## bare Ir(111), ordered monolayer of the phosphonic acid C18H39O3P (R-PO(OH)2 → RPO3H* + ½ H2, R = octadecyl), 5.24 molecules per nm², 1 per cell
optB88-vdW on rev-vdW-DF2 geometries results
remark: not checked against measurements; noisy by about 0.05 eV
Φ_bare: 5.77 eV